First-principles data

PBEsol gives CaZnOS (calcium zinc oxysulfide) (space group P6₃mc, #186) a maximum zone-centre vibrational frequency of the computational cell of 604.9 cm-1.
HSE06 gives CoIr₃Sb₄TeSe₃ (space group R3, #146) a maximum zone-centre vibrational frequency of the computational cell of 255.8 cm-1 and a mixing energy relative to Ir₄Sb₄TeSe₃ and Co₄Sb₄TeSe₃ in the R3 structure of 15.45 meV/atom.
PET-MAD-S 1.6 (machine-learned potential) predicts that Si₃C₂Ge (space group Cm, #8) has a maximum zone-centre vibrational frequency of the computational cell of 833.3 cm-1.
PET-MAD-S 1.6 (machine-learned potential) predicts that Ra₂SrCaBr₈ (space group C2/m, #12) has a maximum zone-centre vibrational frequency of the computational cell of 146.3 cm-1 and a mixing energy relative to RaSrBr₄ and RaCaBr₄ in the R-3m structure of 0.299 meV/atom.
r2SCAN gives Mg₄Te₃Se (space group P6₃mc, #186) a maximum zone-centre vibrational frequency of the computational cell of 288.9 cm-1 and a mixing energy relative to MgTe and MgSe in the P63mc structure of 9.420 meV/atom.
r2SCAN gives LaNbO4 (space group Cmc21) a maximum zone-centre vibrational frequency of the computational cell of 803.7 cm-1.
HSE06 predicts that InPbSb (space group P3m1, #156) has a maximum zone-centre vibrational frequency of the computational cell of 123.0 cm-1.
SevenNet-l3i5 (machine-learned potential) gives KClF (space group I4/mmm, #139) a maximum zone-centre vibrational frequency of the computational cell of 433.0 cm-1.
r²SCAN+D3(BJ)-ATM gives Ag₄Cl₃Br (space group Pm-3m, #221) a maximum zone-centre vibrational frequency of the computational cell of 176.4 cm-1.
SevenNet-0 (machine-learned potential) gives BaCdPt₂In (space group F222, #22) a maximum zone-centre vibrational frequency of the computational cell of 146.5 cm-1.
SevenNet-l3i5 (machine-learned potential) predicts that Li₂MnSnSe₄ (space group I-4, #82) (+1.5% biaxial strain in the (001) plane) has a maximum zone-centre vibrational frequency of the computational cell of 309.9 cm-1, an E(ε) − E(0) of 1.117 meV/atom and a mean in-plane normal stress in the tension-positive convention of 0.451 GPa.
r2SCAN predicts that AgAuTlBiCl6 (space group R3) has a maximum zone-centre vibrational frequency of the computational cell of 262.4 cm-1.
SevenNet-0 (machine-learned potential) predicts that Au4MnCu (space group P2/m) has a maximum zone-centre vibrational frequency of the computational cell of 171.7 cm-1.
r2SCAN gives Li₃Sc₃Ag₃Al₂Ga (space group Imm2, #44) a maximum zone-centre vibrational frequency of the computational cell of 397.9 cm-1 and a mixing energy relative to LiScAgAl and LiScAgGa in the F-43m structure of -0.018 meV/atom.
PBEsol+D3(BJ) gives InGaSTe (space group P3m1, #156) a maximum zone-centre vibrational frequency of the computational cell of 270.0 cm-1.
HSE06 predicts that Zn2OS (space group I-42d) has a maximum zone-centre vibrational frequency of the computational cell of 472.8 cm-1.